DFT results

Formula; Symmetry; System; Method; Remark; Theoretical band gap [eV]
LaNiSb; P63/mmc; (11-20) surface, 6.5 Å film; HSE06; doubtful: the run may have ended in a false, metastable or unconverged electronic or spin state; 0.27
CaNiAgGe; P4/nmm; -; LDA; -; 0.00
Ba3CaS4; Cmmm; -; DD-RSH-CAM; -; 3.67
HfPt3Pd4; Immm; -; OFR2; -; 0.00
Zr5Te2S2; C2/m; -; PBEsol; -; 0.00
Sr2NiCuP2; P-6m2; -; HSE06; -; 0.00
(100) AlCsTe2 surface; I4/mcm; 13.5 Å thick film; PBEsol; -; 2.14
(110) Cu2Pt3W surface; P4/mmm; 7.8 Å thick film; MS-PBEl; -; 0.00
(100) NiLaGe3 surface; I4mm; 4.4 Å thick film; PBEsol; -; 0.00
SrPtZn; Pnma; (010) surface, 8.9 Å film; OFR2; -; 0.00
Fr5HF4; I4/m; -; r²SCAN; -; 3.22
Cu3Ti4; P6/mmm; -; PBEsol; -; 0.00